Calculated properties

r2SCAN+rVV10 predicts that NdCaKCl6 [P-31c] has a distance to the next valence band of 0.00 eV. r2SCAN meta-GGA predicts that BaCdSe2O6 [Pnma] has a distance to the next valence band of 0.00 eV.